Computed values

When orthorhombic Fe2Rh4SnPb (#65) is calculated with GAM (remark: doubtful: it includes the strain energy of another functional's geometry), the mixing energy relative to FeRh2Sn and FeRh2Pb in the I4/mmm structure is 3.597 meV per atom.